Simulation summary

ordered RbAuSe0.25S0.75 (Imm2, No. 44)
functional: TASK
mean electron mass: 0.48 m_e

AgLaSnSr (F-43m, No. 216)
functional: PBEsol
phonon-limited resistivity at 300 K: 34 μΩ cm

BiCaFeHfO6 (R3, No. 146)
functional: r2SCAN
remark: not the ground state
mean electron mass: 2.85 m_e

AsBaIZn (R-3m, No. 166)
functional: HSE06+D3
remark: without LO-TO splitting
top optical phonon: 211 cm-1